Computed values

Task: estimate the HSE06 hybrid DFT result for TiZrW2Si2 [I4mm] (remark: without LO-TO splitting).
Answer: highest Γ-point phonon frequency 405 cm-1

Task: estimate the SevenNet-l3i5 (machine-learned potential) result for Zn₂LaAs₂ (zinc lanthanum arsenide) [P3̄m1, No. 164] (remark: without LO-TO splitting).
Answer: highest Γ-point phonon frequency 177 cm-1

Task: estimate the MACE-MPA-0 (machine-learned potential) result for Cs₃TeO₄Cl [P4̄3m, No. 215] (remark: without LO-TO splitting).
Answer: highest Γ-point phonon frequency 714 cm-1

Task: estimate the PET-OMAD-S (machine-learned potential) result for CaScAu₂Ga₂ intermetallic [P3̄m1, No. 164] (under an applied pressure of 4 GPa) (remark: without LO-TO splitting).
Answer: highest Γ-point phonon frequency 239 cm-1

Task: estimate the PET-OMat-S (machine-learned potential) result for alpha-iron disilicide (-2% uniaxial deformation along [001]) (remark: without LO-TO splitting).
Answer: highest Γ-point phonon frequency 559 cm-1

Q: What does HSE06+D3(BJ) give for HfPt₃S₈ (hafnium platinum sulfide) [P3̄m1, No. 164] (under biaxial strain of -1.5% in the (0001) plane) (remark: without LO-TO splitting)?
A: The highest Γ-point phonon frequency is 376 cm-1.

Q: What does r2SCAN meta-GGA give for LaYInAl intermetallic [F4̄3m, No. 216] (using the LaYInZn cell parameters) (remark: without LO-TO splitting)?
A: The highest Γ-point phonon frequency is 207 cm-1.

Task: estimate the DFT (PBEsol) result for Sc3TiRh2 [P4mm] (remark: without LO-TO splitting).
Answer: highest Γ-point phonon frequency 273 cm-1